Calculated properties

GGA-PBEsol gives wurtzite GaN with In on 16.7% of the cation sites ((0001) film at +2% biaxial strain, one quasi-random Ga40In8N48 cell) (remark: the same calculation in r2SCAN+rVV10 missed its lab check) an ε_∞ perpendicular to c of 6.54 and a high-frequency dielectric constant parallel to the c axis of 6.61.
r2SCAN+rVV10 gives wurtzite GaN with 33.3% Sc on the cation sublattice ((0001) film at +3% biaxial strain, one quasi-random Ga32Sc16N48 cell) (remark: this method missed its lab check) an ε_∞ perpendicular to c of 5.93 and a high-frequency dielectric constant parallel to the c axis of 6.07.